## amorphous ternary oxide containing indium and zinc in a mole ratio of 1 to 5, O atom (bonded to 4 Zn; 2.57 Å from the defect) at an O vacancy (charge 0; the missing O was bonded to 2 In and 2 Zn; nearest metals In at 1.7 Å, Zn at 1.9 Å, Zn at 2.1 Å, In at 2.9 Å and Zn at 3.2 Å)
HSE06 on r2SCAN geometries results
remark: such values missed their lab check; a learned potential made the glass; it may ionize in a larger cell
quadrupole coupling C_Q of ¹⁷O: 1.99 MHz

## isolated slab with 6 metal-atom layers built from bulk P21/c HfO2 in the (001) orientation, 2×1, no adsorbates, 2 Dy_Hf + 1 V_O / 53 Å², dopants in the outermost cation layer
PBEsol on r2SCAN+rVV10 geometries results
remark: not checked against measurements
solution energy (taking up bixbyite Dy2O3 and giving off monoclinic HfO2): -0.272 eV per Dy
change on doping in the vacuum-level step (face near the dopants minus far face): -0.63 eV

## NiSi2 (space group Fm-3m), W randomly substituted for Ni, Ni-site fraction 17%, overall site fraction 5.8/100, no phonons, direction-averaged
PBEsol + Kubo-Greenwood results
residual resistivity: 139 μΩ cm
residual resistivity per defect concentration: 24 μΩ cm per % of sites

## CHC(CF3)(O)O* → CHC(CF3)O* + O* on Ir(100)
rev-vdW-DF2 results
remark: not checked against measurements
reaction energy (each species adsorbed separately): -0.62 eV

## zinc-blende GaP (space group F-43m), Si on Ga's site next to a vacancy of Ga, charge -1, spin 1/2, about C1 symmetry, nucleus: P with 4 Ga at 2.36 to 2.38 Å, 3.84 Å from the atom with the most spin, the lower in isotropic coupling's size of 2 such
PBEsol on HSE06 geometries results
remark: the isotropic part lacks core polarization; in a test radical the isotropic part was over 25% off the all-electron value
isotropic ³¹P hyperfine coupling a: 33.2 MHz
axial ³¹P hyperfine coupling b (A∥ = a + 2b): 16.8 MHz

## Ru (space group P63/mmc), Zn randomly substituted for Ru, concentration of 6.2 per 100 host sites
LDA on PBEsol geometries results
density of states at the Fermi level: 0.82 states/(eV atom)

## amorphous In-Ga-Zn-O (In:Ga:Zn = 2:1:3), Zn atom (bonded to 4 O; 3.93 Å from the defect) at an O vacancy holding two H (charge +2; as one H on metal and a hydroxyl; the missing O was bonded to 4 In; nearest metals In at 2.2 Å, In at 2.2 Å, In at 2.5 Å, Zn at 3.0 Å and In at 3.1 Å)
r2SCAN meta-GGA results
remark: such values missed their lab check; a learned potential made the glass; includes a lasting rearrangement of the glass
quadrupole coupling C_Q of ⁶⁷Zn: -12.4 MHz
field-gradient asymmetry η: 0.77

## As vacancy near the interface of pseudomorphic Al0.25Ga0.75As on GaAs(001), depth 6.4 Å in GaAs from interface 1, 4 Ga nearest neighbours
HSE06 hybrid DFT results
remark: one site in one model; the defect moves or rebonds away from this site; not converged with the cell's size; this method missed its lab check
transition level above valence band of GaAs (-1/-3): 0.95 eV
transition level below conduction band of GaAs (-1/-3): 0.30 eV
transition level above valence band of Al0.25Ga0.75As (-1/-3): 1.09 eV
transition level below conduction band of Al0.25Ga0.75As (-1/-3): 0.48 eV